amorphous InGaZnO4 of low density (5.24 g/cm³), Zn atom (bonded to 4 O at 1.89 to 2.02 Å), defect-free, quenched sample 3
functional: r2SCAN with semicore states
remark: such values missed their lab check; a learned potential made the glass
⁶⁷Zn quadrupole coupling constant (C_Q): 22.2 MHz